Calculated properties

gaseous NFCl2, name: dichlorofluoroamine by ωB97M-V//ωB97X-D3(BJ) => Cl 3p share of the extra electron's orbital in the fragmented anion 93 %, N 2p share of the extra electron's orbital in the fragmented anion 4 %, root-mean-square radius of the extra electron's orbital in the fragmented anion 1.4 Å